{"formula": "vacancy-compensated La-doped Hf₀.₂₅Zr₀.₇₅O₂ (monoclinic, P21/c) with 6.25% La on cation sites and 1.56% vacancies on O sites", "case": "zero pressure, one Zr₂₃Hf₇La₂O₆₃ SQS", "xc": "HSE06 on r2SCAN+rVV10 geometries", "remark": "not checked against measurements", "highest occupied level relative to that of the polar Pca2_1 phase, aligned at the anions [eV]": -0.03, "CBM relative to the polar Pca21 phase's CBM, anion-aligned [eV]": -0.03}
{"formula": "vacancy-compensated La-doped Hf₀.₇₅Zr₀.₂₅O₂ (monoclinic, P21/c) with 12.5% La on cation sites and 3.12% vacancies on O sites", "case": "zero pressure, one Hf₂₁Zr₇La₄O₆₂ SQS", "xc": "HSE06 on r2SCAN+rVV10 geometries", "remark": "not checked against measurements", "highest occupied level relative to that of the polar Pca2_1 phase, aligned at the anions [eV]": -0.02, "CBM relative to the polar Pca21 phase's CBM, anion-aligned [eV]": -0.39}
{"formula": "Ca-Ta co-doped Pbcn HfO₂ (6.25 cat.% Ca, 12.5 cat.% Ta)", "case": "zero pressure, one Hf₂₆Ta₄Ca₂O₆₄ SQS", "xc": "HSE06 on r2SCAN+rVV10 geometries", "remark": "not checked against measurements", "highest occupied level relative to that of the polar Pca2_1 phase, aligned at the anions [eV]": -0.42, "CBM relative to the polar Pca21 phase's CBM, anion-aligned [eV]": 0.00}
{"formula": "(Ca, Nb) co-doped monoclinic HfO₂ (P21/c) with 3.12% Ca and 6.25% Nb on the cation sites", "case": "zero pressure, one Hf₂₉Nb₂CaO₆₄ SQS", "xc": "HSE06 on r2SCAN+rVV10 geometries", "remark": "not checked against measurements", "highest occupied level relative to that of the polar Pca2_1 phase, aligned at the anions [eV]": 0.00, "CBM relative to the polar Pca21 phase's CBM, anion-aligned [eV]": -0.03}
{"formula": "tetragonal (P42/nmc) HfO2 with Sc on 6.25% of the cation sites and P on 6.25% of the cation sites", "case": "stress-free, one quasi-random Hf28Sc2P2O64 cell", "xc": "HSE06 on r2SCAN+rVV10 geometries", "remark": "not checked against measurements; the tetragonal cell is distorted, and is tetragonal only on average", "highest occupied level relative to that of the polar Pca2_1 phase, aligned at the anions [eV]": -0.19, "CBM relative to the polar Pca21 phase's CBM, anion-aligned [eV]": 0.02}
{"formula": "P42/nmc tetragonal polymorph of ZrO₂ with 1.56% of the anion sites substituted by N and 1.56% by Cl", "case": "σ = 0, Zr₃₂O₆₂NCl supercell", "xc": "HSE06 on r2SCAN+rVV10 geometries", "remark": "not checked against measurements", "highest occupied level relative to that of the polar Pca2_1 phase, aligned at the anions [eV]": -0.05, "CBM relative to the polar Pca21 phase's CBM, anion-aligned [eV]": 0.16}
{"formula": "tetragonal (P42/nmc) HfO2 with Si on 6.25% of the cation sites and Ce on 6.25% of the cation sites", "case": "stress-free, one quasi-random Hf28Si2Ce2O64 cell", "xc": "HSE06 on r2SCAN+rVV10 geometries", "remark": "not checked against measurements; the tetragonal cell is distorted, and is tetragonal only on average", "highest occupied level relative to that of the polar Pca2_1 phase, aligned at the anions [eV]": -0.15, "CBM relative to the polar Pca21 phase's CBM, anion-aligned [eV]": -0.26}
{"formula": "tetragonal (P42/nmc) HfO2 with Sc on 12.5% of the cation sites and W on 6.25% of the cation sites", "case": "stress-free, one quasi-random Hf26Sc4W2O64 cell", "xc": "HSE06 on r2SCAN+rVV10 geometries", "remark": "not checked against measurements; the tetragonal cell is distorted, and is tetragonal only on average", "highest occupied level relative to that of the polar Pca2_1 phase, aligned at the anions [eV]": -0.11, "CBM relative to the polar Pca21 phase's CBM, anion-aligned [eV]": 0.65}
{"formula": "Tb-doped tetragonal (P42/nmc) HfO₂ with Tb on 12.5% of cation sites and compensating vacancies on 3.12% of O sites", "case": "zero pressure, one Hf₂₈Tb₄O₆₂ SQS", "xc": "HSE06 on r2SCAN+rVV10 geometries", "remark": "not checked against measurements; the tetragonal cell is distorted, and is tetragonal only on average; 4f levels left out", "highest occupied level relative to that of the polar Pca2_1 phase, aligned at the anions [eV]": 0.03, "CBM relative to the polar Pca21 phase's CBM, anion-aligned [eV]": 0.62}
{"formula": "tetragonal (P42/nmc) HfO₂ supercell with 6.25 Y atoms per 100 cation sites and 1.56 compensating vacancies per 100 O sites, with the dopants filling consecutive cation planes stacked along [001] of the polar phase", "case": "σ = 0, Hf₃₀Y₂O₆₃ supercell", "xc": "HSE06 on r2SCAN+rVV10 geometries", "remark": "not checked against measurements", "highest occupied level relative to that of the polar Pca2_1 phase, aligned at the anions [eV]": -0.11, "CBM relative to the polar Pca21 phase's CBM, anion-aligned [eV]": 1.16}
{"formula": "monoclinic (P21/c) Hf0.5Zr0.5O2 with Sc on 3.12% of the cation sites and P on 3.12% of the cation sites", "case": "stress-free, one quasi-random Hf15Zr15ScPO64 cell", "xc": "HSE06 on r2SCAN+rVV10 geometries", "remark": "not checked against measurements", "highest occupied level relative to that of the polar Pca2_1 phase, aligned at the anions [eV]": 0.01, "CBM relative to the polar Pca21 phase's CBM, anion-aligned [eV]": -0.11}